Computed values

When Co diffusion along the Σ7 (21-30)[0001] symmetric tilt grain boundary in hcp Ru is calculated with RPBE (remark: the same calculation in r2SCAN missed its lab check), the migration energy of the Co–vacancy pair on Ru sites along [0001] is 1.75 eV and the migration energy of the Co–vacancy pair on Ru sites along [4-510] is 2.61 eV.